First-principles data

1. rhombohedral SrRhF6 (space group #166): DFT (LDA) D(E) averaged from about 0.4 eV below to about 0.4 eV above EF 0.669 states/eV per atom, spin polarisation of the electronic states near the Fermi level -45.56 %, maximum site-projected spin moment 0.615 μB